When bulk CdO (rocksalt, Fm-3m) is measured, the band gap is 0.84 eV (300 K, indirect).
Task: estimate the HSE06 result for a zinc-blende CdO(110) slab (thickness t = 3.5 Å).
Answer: calculated energy band gap 2.20 eV